DFT results

With RPBE//rev-vdW-DF2, we obtain for Al/Rh-terminated RhAl(110) with adsorbed CH2 (remark: the same calculation in rev-vdW-DF2 missed its lab check) a formation energy (against CH4(g) and H2(g)) of 1.72 eV.
With RPBE//rev-vdW-DF2, we obtain for Mo(N(CH3)2) adsorbed on Si-terminated Mo5Si3(110) (remark: the same calculation in rev-vdW-DF2 missed its lab check) a formation energy (against Mo(s), CH4(g), NH3(g) and H2(g)) of 2.43 eV.
With r2SCAN+rVV10//rev-vdW-DF2, we obtain for NiCl on the Ni/Si-terminated NiSi(010) surface (b < a < c setting) (remark: the same calculation in rev-vdW-DF2 missed its lab check) a formation energy (against Ni(s), HCl(g) and H2(g)) of -1.76 eV.
With RPBE//rev-vdW-DF2, we obtain for Ta(CH3NCH2)(N(CH3)2)4 adsorbed on Si-terminated TaSi2(10-12) (remark: the same calculation in rev-vdW-DF2 missed its lab check) a formation energy (against Ta(s), CH4(g), NH3(g) and H2(g)) of 12.83 eV.
With HSE06 hybrid DFT, we obtain for interstitial H near the a-Al2O3/a-InGaZnO4 interface (z = 2.2 Å into a-InGaZnO4 (z = 0 at interface 2), nearest bonded atoms 1 O at q = +1 and 1 In at q = -1, ε_F = ε_VBM of a-InGaZnO4, μ set by molecular H2) (remark: one site in one model; not checked against measurements) a formation energy (charge +1) of -3.24 eV and a formation energy (charge -1) of 3.67 eV.
With r2SCAN+rVV10//rev-vdW-DF2, we obtain for Al(CH3)2(ads) on RuAl(100) with Al termination (remark: the same calculation in rev-vdW-DF2 missed its lab check) a formation energy (against Al(s), CH4(g) and H2(g)) of 0.88 eV.
With HSE06 hybrid DFT, we obtain for interstitial H in amorphous In-Ga-Zn oxide (In:Ga:Zn = 3:1:1) (mean over 4 sites with 2 In + 1 Zn around the hydroxyl's O, Fermi level at the conduction band minimum, against ½H2) (remark: a learned potential made the glass; not checked against measurements) a formation energy (charge +1) of -1.02 eV.
Calculations on interstitial O in a-InGaZnO4 at a reduced density of 5.24 g/cm³ (mean over sites, E_F = E_c, versus ½O2) with HSE06 hybrid DFT (remark: a learned potential made the glass; not checked against measurements, and a related check on crystals missed) yield a formation energy (charge 0) of 0.93 eV and a formation energy (charge -2) of -1.17 eV.
With rev-vdW-DF2, we obtain for adsorbed W(CH2) on Si-terminated tetragonal WSi2(112) (remark: this method missed its lab check) a formation energy (against W(s), CH4(g) and H2(g)) of 1.55 eV.
With HSE06 (relaxed in HSE06), we obtain for F at an interstitial site in amorphous In-Ga-Zn oxide (In:Ga:Zn = 1:2:1 at. ratio) (fluoride site at q = -1, bond lengths F–In 2.12 Å, F–Zn 2.14 and 2.31 Å, Fermi level at the CBM, relative to ½F2) (remark: a learned potential made the glass; not checked against measurements; one site in one model) a formation energy (charge -1) of -3.28 eV.
With r2SCAN+rVV10//rev-vdW-DF2, we obtain for cyclo[CH(SiI)CHCHCHCH] adsorbed on Sc/Si-terminated ScSi(010) (axes c < a < b) (remark: the same calculation in rev-vdW-DF2 missed its lab check; some starts fell apart, so it may be short-lived) a formation energy (against HI(g), SiH4(g), CH4(g) and H2(g)) of 4.48 eV.
With optB88-vdW//rev-vdW-DF2, we obtain for CHCHC on the (111) surface of rhodium precovered with 4.0 carbon atoms per nm² (in-plane cell area 1.01 nm²) (remark: the same calculation in rev-vdW-DF2 missed its lab check on clean surfaces; the layer rearranges into a higher form than its reference, and a lower one may exist) a formation energy (against CH4(g) and H2(g)) of 3.80 eV and a change in adsorption energy from the clean surface (positive if weaker) of 0.58 eV.
Calculations on the point defect Va_Ta (q = 0) in trigonal CTa2 (P-3m1) with optB86b-vdW on r2SCAN geometries (remark: not checked against measurements) yield a formation energy (against bulk Ta) of 5.49 eV.
Calculations on Al/Co-terminated CoAl(110) with adsorbed NH2 with rev-vdW-DF2 (remark: this method missed its lab check) yield a formation energy (against NH3(g) and H2(g)) of -0.62 eV.
Calculations on F_O in amorphous Ga-Zn oxide (Ga:Zn = 2:1) (O site, originally CN = 4 with r(O–Ga) = 1.85, 2.03 Å and r(O–Zn) = 2.12, 2.15 Å, E_C − E_F = 0, w.r.t. ½F2 and ½O2) with r2SCAN meta-GGA (remark: a learned potential made the glass; not checked against measurements; one site in one model) yield a formation energy (charge +1) of -0.74 eV.
Calculations on CH3CH2CH2CH2/Ir(211) with optB88-vdW//rev-vdW-DF2 (remark: the same calculation in rev-vdW-DF2 missed its lab check) yield a formation energy (against CH4(g) and H2(g)) of 1.39 eV.
With r2SCAN meta-GGA, we obtain for a water interstitial (H2O or 2 OH) in amorphous In-Ga-Zn oxide of atomic ratio In:Ga:Zn = 5:1:6 (at a site beside a void where it rests at charge 0 as two hydroxyls, with O bonded to Zn at 2.06 Å, In at 2.23 Å, In at 2.42 Å, and O bonded to Zn at 1.93 Å, Zn at 1.98 Å, Zn at 2.13 Å, Fermi level at the conduction band minimum, against water vapour) (remark: a learned potential made the glass; not checked against measurements, and a related check on crystals missed; without dispersion; one site in one model) a formation energy (charge 0) of -1.73 eV.
Calculations on F_O in amorphous In-Ga-Zn-O (In:Ga:Zn = 2:1:2) (where the host O had bonds of 2.01 Å to Zn and 2.08, 2.19 and 2.24 Å to In, Fermi level at the bottom of the conduction band, with respect to 1/2 F2 and 1/2 O2) with r2SCAN meta-GGA (remark: a learned potential made the glass; not checked against measurements; one site in one model) yield a formation energy (charge +1) of -0.77 eV.
With r2SCAN+rVV10//rev-vdW-DF2, we obtain for BHF/Mo(110) (remark: the same calculation in rev-vdW-DF2 missed its lab check) a formation energy (against BH3(g), HF(g) and H2(g)) of -3.26 eV.
With rev-vdW-DF2, we obtain for SiOCH(CH3)2 adsorbed on Si-terminated C54-TiSi2(111) (remark: this method missed its lab check) a formation energy (against CH4(g), H2O(g), SiH4(g) and H2(g)) of 1.04 eV.
With HSE06 hybrid DFT, we obtain for V_O in a-In-Ga-O (In:Ga = 3:1) (mean over 5 sites with 4 In around the O site, Fermi level at the conduction band minimum, against ½O2) (remark: a learned potential made the glass; not checked against measurements) a formation energy (charge +2) of 2.26 eV.
With r2SCAN+rVV10//rev-vdW-DF2, we obtain for Ir(CH2CCH2)(ads) on IrSi(011) (b < a < c setting) with outermost Si layer (remark: the same calculation in rev-vdW-DF2 missed its lab check) a formation energy (against Ir(s), CH4(g) and H2(g)) of 3.68 eV.
Calculations on the Al(N(CH3)2)Cl surface species on Al3Sc(111) whose outermost layer consists of Al and Sc atoms with optB88-vdW//rev-vdW-DF2 (remark: the same calculation in rev-vdW-DF2 missed its lab check) yield a formation energy (against Al(s), CH4(g), NH3(g), HCl(g) and H2(g)) of -1.14 eV.
With HSE06 hybrid DFT, we obtain for V_N near the SiO2/GaN(1-100) interface (6.2 Å into the GaN from interface 2, at a site bonded to 4 Ga, Fermi level at the VBM of GaN, against N2 molecules) (remark: one site in one model; not checked against measurements) a formation energy (charge +3) of 0.34 eV, a formation energy (charge +2) of 0.75 eV, a formation energy (charge +1) of 1.10 eV, a formation energy (charge 0) of 4.12 eV and a formation energy (charge -1) of 7.27 eV.